Simulation summary

crystal; case; functional; remark; result
second intermediate in the aqueous cleavage of the Si-Si bond of SiH-Si at a corner of a ten-atom cage cut from silicon and capped with H, as on a (111) face (a cluster model of silicon) by OH⁻ with N(CH3)4⁺; "3 further explicit waters, etchant at 1 mol/L, its parts already together, associative path; at this point: with the bond broken and a new group on the center"; B3LYP-D4/C-PCM; -; "length of the Si–Si bond to the leaving group 2.941 Å; d(Si–O) of the new bond 1.738 Å; angle between the newly formed bond and the leaving-group bond 172 deg"
Ir(cod)Cp adsorbed on Ir(211) precovered with 7.7 O per nm²; 1.82 nm² cell, cod: 1,5-cyclooctadiene; optB88-vdW//rev-vdW-DF2; the same calculation in rev-vdW-DF2 missed its lab check on clean surfaces; formation energy (against Ir(cod)Cp(g)) -2.20 eV
hydroxylated monoclinic ZrO2(-111), with 4.5 bridging OH per nm²; "surface Zr atom (bonded to 6 O, and to N of the adsorbate; 1.1 Å below the adsorbate-free surface's top heavy atom) beside intact adsorbed Hf(NMe2)4, coverage 0.75 per nm²"; HSE06 ΔSCF on r2SCAN+rVV10 geometries; "its lab check passed, but had no case like this; a bond of the surface opens; less sure for a transition metal in a compound"; Zr 3d5/2 relative binding energy (substrate line set to zero) 0.27 eV
YAG (Al5O12Y3); bismuth substitutional on aluminum, at the 16a Wyckoff position with 6 O nearest neighbours, average distance 1.92 Å; hybrid DFT (HSE06); -; "nearest-neighbor Bi-O distance (charge state +2) 2.05 Å; Δr(Bi) from the lattice site, q = +2 0.00 Å; nearest-neighbor Bi-O distance (charge state 0) 2.25 Å; Δr(Bi) from the lattice site, q = 0 0.00 Å"